{"formula": "Ti(CH2)Cl3 on the silicon-terminated (021) surface of C49-phase TiSi2 (lattice parameters a < c < b)", "xc": "rev-vdW-DF2", "intramolecular C–H bond length of the adsorbed species [Å]": 1.11, "longest Ti-Cl bond length in the adsorbate [Å]": 2.42}
{"formula": "MoO2(C2H4)Br(ads) on Mo(110)", "xc": "rev-vdW-DF2", "intramolecular C–H bond length of the adsorbed species [Å]": 1.15, "intramolecular Mo–C bond length of the adsorbed species [Å]": 2.38, "adsorbate C–C bond length [Å]": 1.48, "intramolecular Mo–H bond length of the adsorbed species [Å]": 2.11, "longest Mo-O bond length in the adsorbate [Å]": 2.15}
{"formula": "CH4 adsorbed on Si-terminated tetragonal MoSi2(112)", "xc": "rev-vdW-DF2", "intramolecular C–H bond length of the adsorbed species [Å]": 1.10}